Computed values

## Si occupying Al sites at the (211) twin boundary of θ-CuAl2, substituting for Al 0.7 Å from the boundary plane, one solute atom per 0.74 nm²
r²SCAN results
remark: not checked against measurements
segregation energy from a substitutional site in bulk CuAl2 (negative if bound): -0.03 eV